Within PBEsol, AlB3N4 [P-43m] is found to have a lowest zone-center optical phonon frequency (negative if imaginary) of 454.4 cm-1, an average κL at 300 K of 140.7 W/mK and an average lattice thermal conductivity of the isotopically pure crystal at 300 K of 148.5 W/mK.
Sb4Se3 [R-3m] (external pressure of 3 GPa) was studied in r²SCAN+D3(BJ), where its average volume per atom equals 26.4 A^3/atom.
Li2Ag2TiSe4 [C222] was studied in PBEsol+DMFT, where its max. long-lived d moment (PM state) equals 0.000 μB and its maximum equal-time d-shell moment equals 1.517 μB.
Ti2SSe3 [P-3m1] was studied in LDA (remark: doubtful: it includes the strain energy of another functional's geometry), where its enthalpy of formation equals -1.21 eV/atom.